Formula & Symmetry & System & Method & Carbon-13 contact hyperfine coupling [MHz] & Dipolar part of the ¹³C hyperfine interaction, (A∥ − A_iso)/2 [MHz] & Site spin magnetisation (Voronoi-cell integration) [electrons] & l = 0 projected spin population in the atom's PAW sphere [electrons] & p-orbital spin population in the atom's PAW sphere [electrons] \\
\hline
4H-silicon carbide & P6₃mc, No. 186 & F–vacancy complex (FC–VC), 4H polytype, charge 0, spin 1/2, on the quasi-cubic site of C and the quasi-cubic site of C, about C1 symmetry, nucleus: C with 4 Si at 1.86 to 1.89 Å, 4.57 Å from the atom with the most spin & HSE06 & 24.7 & 0.80 & 0.012 & 0.003 & 0.004 \\